Calculated properties

SiO₂ (amorphous, 1.4 free OH/nm²), one impact of a neutral 5 eV Cl atom, perpendicular impact on a slab at 0 K, lateral offsets of 0.34 Å from O lying 0.6 Å below the uppermost host atom and 1.46 Å from Si lying 1.2 Å below it, depth negative above that atom
functional: r²SCAN molecular dynamics
remark: the total energy wasn't well conserved; one trajectory, not a mean; a learned potential made the glass
lattice kinetic energy of the slab at time 1.3 fs: 0.00 eV
lattice kinetic energy of the slab at time 13.3 fs: 0.01 eV
lattice kinetic energy of the slab at time 25.3 fs: 0.05 eV
lattice kinetic energy of the slab at time 35.8 fs: 1.09 eV
lattice kinetic energy of the slab at time 41.8 fs: 2.32 eV
lattice kinetic energy of the slab at time 71.8 fs: 2.03 eV

free sheet of graphene, one impact of a neutral 25 eV Cl atom, incident along the normal, on a line that passes 1.10 Å from C at the top and 1.11 Å from C at the top, slab at 0 K, depths below the host's highest atom, negative above it
functional: r²SCAN molecular dynamics
remark: one trajectory, not a mean
lattice kinetic energy of the slab at time 0.8 fs: 0.00 eV
lattice kinetic energy of the slab at time 6 fs: 0.00 eV
lattice kinetic energy of the slab at time 11.3 fs: 0.03 eV
lattice kinetic energy of the slab at time 17.7 fs: 0.78 eV
lattice kinetic energy of the slab at time 23.3 fs: 3.93 eV
lattice kinetic energy of the slab at time 26.9 fs: 7.38 eV

initially bare monoclinic HfO2(-111), after adding 10.7 HF per nm², one impact of a neutral 25 eV Ar atom, perpendicular impact on a slab at 0 K, lateral offsets of 1.26 Å from H lying 0.3 Å below the uppermost host atom and 1.79 Å from F lying 0.2 Å below it, depth negative above that atom
functional: r²SCAN molecular dynamics
remark: the total energy wasn't well conserved; one trajectory, not a mean
lattice kinetic energy of the slab at time 35.8 fs: 6.20 eV
lattice kinetic energy of the slab at time 44.8 fs: 5.49 eV
lattice kinetic energy of the slab at time 84.7 fs: 9.06 eV
lattice kinetic energy of the slab at time 118.7 fs: 8.44 eV
lattice kinetic energy of the slab at time 134.4 fs: 9.87 eV
lattice kinetic energy of the slab at time 166.2 fs: 9.68 eV

bare Ru(0001), one impact of a neutral 50 eV Ar atom, incident along the normal, on a line that passes 1.49 Å from Ru at the top and 1.54 Å from Ru at the top, slab at 0 K, depths below the host's highest atom, negative above it
functional: r²SCAN molecular dynamics
remark: one trajectory, not a mean
lattice kinetic energy of the slab at time 0.8 fs: 0.00 eV
lattice kinetic energy of the slab at time 5 fs: 0.00 eV
lattice kinetic energy of the slab at time 9.2 fs: 0.00 eV
lattice kinetic energy of the slab at time 13.4 fs: 0.01 eV
lattice kinetic energy of the slab at time 17.8 fs: 0.08 eV
lattice kinetic energy of the slab at time 22.7 fs: 1.37 eV